DFT results

With one-shot HSE06 on r²SCAN+rVV10 orbitals and geometries, we obtain for a slab model of the orthorhombic Pbcn HfO2 (001) surface (free-standing, 6 cation layers) (indexed on a 4.9 × 5.7 × 5.2 Å cell, with 2 H2O taken up on each face per 28 Å² cell) (remark: not checked against measurements) a formation energy relative to monoclinic P21/c bulk and gas-phase H2O at 0 K of 23.9 meV per cation and a parent-crystal ΔE vs. bulk monoclinic (P21/c) of 65.4 meV per cation.
Calculations on a substrate-free ZrO2 film 4 cation layers thick, cut parallel to the (001) plane of the monoclinic P21/c crystal (with 2 H2O taken up on each face per 27 Å² cell) with PBEsol on r²SCAN+rVV10 geometries (remark: not checked against measurements) yield a formation energy relative to monoclinic P21/c bulk and gas-phase H2O at 0 K of -56.3 meV per cation.
Calculations on a free-standing (010) film of 6 cation layers cut from polar orthorhombic (Pca21) Hf0.5Zr0.5O2 (polar axis c, Hf and Zr in alternate planes, with 2 H2O taken up on each face per 27 Å² cell) with r²SCAN on r²SCAN+rVV10 geometries (remark: not checked against measurements) yield a formation energy relative to monoclinic P21/c bulk and gas-phase H2O at 0 K of 16.9 meV per cation and a parent-crystal ΔE vs. bulk monoclinic (P21/c) of 54.6 meV per cation.